Simulation summary

| formula | space group | theory | result |
|---|---|---|---|
| Ti6O11(OH)2 | #12 | r2SCAN | density 3.26 g/cc; E_hull (compound itself excluded from the hull) 36 meV/atom; cohesive energy per atom 6.27 eV per atom |
| ZrAl3-type Pd3Tl | #139 | r2SCAN | density 13.12 g/cc; E_hull (compound itself excluded from the hull) -30 meV/atom; cohesive energy per atom 3.83 eV per atom; DOS at the Fermi level 0.20 per eV per atom |
| Dy4Sb3 | #220 | r2SCAN | density 8.78 g/cc; E_hull (compound itself excluded from the hull) 41 meV/atom; DOS at the Fermi level 0.94 per eV per atom |
| Mn2Rh | #63 | r²SCAN+rVV10 | density 8.57 g/cc; E_hull (compound itself excluded from the hull) -29 meV/atom; cohesive energy per atom 4.64 eV per atom; DOS at the Fermi level 0.45 per eV per atom |
| Cd2ZnS3 | #44 | r2SCAN | density 4.59 g/cc; E_hull (compound itself excluded from the hull) 12 meV/atom; cohesive energy per atom 2.93 eV per atom |
| Zr5O2N | C2/c | r2SCAN | density 6.94 g/cc; E_hull (compound itself excluded from the hull) 51 meV/atom; cohesive energy per atom 6.80 eV per atom; DOS at the Fermi level 0.43 per eV per atom |
| Sr6Si2O | P21/c | r2SCAN | density 3.51 g/cc; E_hull (compound itself excluded from the hull) 72 meV/atom; cohesive energy per atom 3.46 eV per atom |
| P4O7 | #14 | r²SCAN+rVV10 | density 2.57 g/cc; E_hull (compound itself excluded from the hull) 120 meV/atom; cohesive energy per atom 4.91 eV per atom |
| HoBiS3 | #62 | r²SCAN+rVV10 | density 6.85 g/cc; E_hull (compound itself excluded from the hull) 6 meV/atom |
| Lu2MgTe4 | #227 | r2SCAN | density 6.18 g/cc; E_hull (compound itself excluded from the hull) 0 meV/atom; cohesive energy per atom 4.19 eV per atom |
| LiYGe | #189 | r²SCAN+rVV10 | density 4.60 g/cc; E_hull (compound itself excluded from the hull) -85 meV/atom; cohesive energy per atom 4.17 eV per atom; DOS at the Fermi level 0.04 per eV per atom |
| Ca2RhZn3 | #166 | r2SCAN | density 5.65 g/cc; E_hull (compound itself excluded from the hull) 25 meV/atom; cohesive energy per atom 2.75 eV per atom; DOS at the Fermi level 0.56 per eV per atom |